First-principles data

r2SCAN molecular dynamics predicts that one impact of a neutral 25 eV H atom on bare W(110) (incident along the normal, aimed at a point 0.1 Å from the highest W atom, on a line that passes 0.10 Å from W at the top and 1.48 Å from W 2.1 Å below the top, slab at 0 K, depths below the host's highest atom, negative above it) (remark: one trajectory, not a mean; leaves out the loss to the electrons, which may be larger) has a projectile's kinetic energy 0.1 fs into the simulation of 25.41 eV, a projectile's kinetic energy 1 fs into the simulation of 26.63 eV, a projectile's kinetic energy 1.9 fs into the simulation of 27.11 eV, a projectile's kinetic energy 2.8 fs into the simulation of 14.85 eV, a projectile's kinetic energy 3.4 fs into the simulation of 0.47 eV and a projectile's kinetic energy 4.4 fs into the simulation of 23.06 eV.

r2SCAN molecular dynamics gives one impact of a neutral 5 eV F atom on bare Si(100), with buckled dimers (p(2×2)) (incident along the normal, on a line that passes 1.79 Å from Si at the top and 0.84 Å from Si 1.4 Å below the top, slab at 0 K, depths below the host's highest atom, negative above it) (remark: the total energy wasn't well conserved; one trajectory, not a mean) a projectile's kinetic energy 1.2 fs into the simulation of 6.00 eV, a projectile's kinetic energy 9.1 fs into the simulation of 6.56 eV, a projectile's kinetic energy 16.6 fs into the simulation of 7.55 eV, a projectile's kinetic energy 23.6 fs into the simulation of 8.41 eV, a projectile's kinetic energy 30.6 fs into the simulation of 6.39 eV and a projectile's kinetic energy 32.9 fs into the simulation of 5.50 eV.

r2SCAN molecular dynamics predicts that one impact of a neutral 6.8 eV Xe atom on clean (111)-oriented platinum surface (approach at 45° from perpendicular, extrapolated incoming path passing two first-layer Pt atoms at 1.84 and 1.91 Å, target temperature 0 K, depth increasing inward from the highest host atom) (remark: one trajectory, not a mean) has a projectile's kinetic energy 113 fs into the simulation of 4.38 eV, a projectile's kinetic energy 134.2 fs into the simulation of 3.92 eV, a projectile's kinetic energy 189.1 fs into the simulation of 3.91 eV, a projectile's kinetic energy 242.4 fs into the simulation of 4.11 eV, a projectile's kinetic energy 295.2 fs into the simulation of 4.11 eV and a projectile's kinetic energy 348.2 fs into the simulation of 4.06 eV.